r2SCAN+rVV10 run on francium potassium sodium antimonide (FrKNaSb) (P-3m1) finished: energy offset between the first and second valence bands = 0.00 eV
r2SCAN meta-GGA run on intermetallic TiRhPtZn (I-4m2) finished: E_form = -0.88 eV atom⁻¹
r2SCAN meta-GGA run on V6BC3 (P21/m) finished: partial DOS of V 3d states at EF per eV and V atom = 0.79, partial DOS of B 2p states at EF per eV and B atom = 0.076, partial DOS of C 2p states at EF per eV and C atom = 0.076
r2SCAN+rVV10 run on C22H10N8PtS8 (P-1) finished: calculated electronic band gap = 0.53 eV
r2SCAN+rVV10 run on sodium scandium plutonium telluride (Na2ScPuTe4) (P2/m) finished: number of electrons in occupied 3d states per Sc atom = 1.6, Sc 3d-band center vs. VBM (occupied states) = -2.31 eV, number of electrons in occupied 6d states per Pu atom = 2.2, number of electrons in occupied 5f states per Pu atom = 5.4, Pu 5f-band center vs. VBM (occupied states) = -0.82 eV, number of electrons in occupied 5s states per Te atom = 1.7
r2SCAN meta-GGA run on lithium neodymium antimonide (Li3NdSb2) (P-3m1) finished: number of electrons in occupied 5d states per Nd atom = 2.0, number of electrons in occupied 5s states per Sb atom = 1.6, antimony 5s band centre (filled states only, Fermi level at zero) = -9.27 eV, number of electrons in occupied 5p states per Sb atom = 4.4, antimony 5p band centre (filled states only, Fermi level at zero) = -2.41 eV
r2SCAN meta-GGA run on intermetallic Zr3FeIr2 (Cmmm) finished: Zr spin moment magnitude (with SOC) = 0.16 μB, Fe spin moment magnitude (with SOC) = 2.02 μB, total spin magnetization with SOC = 1.57 μB per formula unit
r2SCAN+rVV10 shifted to the HSE06 gap run on CH3NdO7S (P43) (remark: 4f levels left out) finished: absorption threshold for vertical transitions at α = 1 μm⁻¹ = 6.67 eV, calculated absorption threshold measured from the band-gap energy = 0.23 eV, absorption threshold for vertical transitions at α = 10 μm⁻¹ = 7.46 eV, direct absorption coefficient at 589 nm = 0.00 per μm, ideal PCE at 0.5 μm absorber thickness (direct transitions only) = 0.0 %